formula	symmetry	functional	formation energy from the elements [eV per atom]
MgGeSe2	P4/mmm	DFT-r2SCAN	-0.79